Lu<sub>2</sub>Br<sub>5</sub> [P2<sub>1</sub>/m], +1.5% [010] uniaxial strain / HSE06+D3(BJ) (remark: doubtful: the average over energy may be far from the value at the Fermi level itself, and can even change the other way) / density of states within about 0.4 eV of the Fermi energy 0.348 states/eV per atom
Mg2Ta3O8 [C2/m], on the lattice of Mg2V3O8 / DFT (PBEsol) (remark: doubtful: a missing or small moment may come from starting with too little spin, or none) / density of states within about 0.4 eV of the Fermi energy 0.306 states/eV per atom
TaMoNiAl<sub>9</sub> [R3], P = 10 GPa / DFT (PBEsol) / density of states within about 0.4 eV of the Fermi energy 0.440 states/eV per atom
Ta2NbWSe8 [Pmm2], +3% biaxial strain in the (010) plane / DFT-LDA / density of states within about 0.4 eV of the Fermi energy 0.615 states/eV per atom
W<sub>2</sub>Ag<sub>4</sub>CuNi [P4/nmm] / r2SCAN meta-GGA / density of states within about 0.4 eV of the Fermi energy 0.976 states/eV per atom
InZrN<sub>2</sub> [Imma] / DFT (PBEsol) / density of states within about 0.4 eV of the Fermi energy 0.289 states/eV per atom / energy relative to the ordered P4/mmm structure 13.61 meV atom⁻¹
V<sub>3</sub>SnO<sub>8</sub> [P2], (100) in-plane biaxial strain of +2.25% / rSCAN / density of states within about 0.4 eV of the Fermi energy 0.308 states/eV per atom / spin polarization around the Fermi energy 99.69 % / maximum site-projected spin moment 1.224 Bohr magnetons
TiPt9Cu2 [P4/mmm] / DFT (PBEsol) / density of states within about 0.4 eV of the Fermi energy 0.879 states/eV per atom
Mn4Rh4CoIr3Si4 [P-43m] / r2SCAN meta-GGA / density of states within about 0.4 eV of the Fermi energy 0.239 states/eV per atom / spin polarization around the Fermi energy 80.49 % / maximum site-projected spin moment 3.778 Bohr magnetons
MgLaPtIn<sub>3</sub> [Pmma], -4.5% biaxial strain in (001), no Poisson relaxation / DFT (PBEsol) / density of states within about 0.4 eV of the Fermi energy 0.344 states/eV per atom / E(ε) − E(0) 63.96 meV atom⁻¹ / mean in-plane stress σ<sub>∥</sub> (positive = tensile) -11.25 GPa
ordered ScAs<sub>0.5</sub>Sb<sub>0.5</sub> [P4/mmm] / rMS-RPBEl / density of states within about 0.4 eV of the Fermi energy 0.150 states/eV per atom
Sr12Ag2MgIn [Cmmm] / DFT (PBEsol) / density of states within about 0.4 eV of the Fermi energy 1.010 states/eV per atom